First-principles data

r²SCAN predicts that MgSr2BaSi2O8 (P-3m1) has a formation energy per atom of -3.27 eV per atom.
r²SCAN gives Y5Pt2O12 (C2/m) (remark: the magnetic order is undecided) a highest magnetic moment on any atom of 0.18 μ_B, a magnetisation μ_0M of 0.05 T, an absolute spin polarisation at the Fermi level of 91 % and an energy of the lowest non-ferromagnetic order relative to the ferromagnetic state of 0.0 meV per magnetic atom.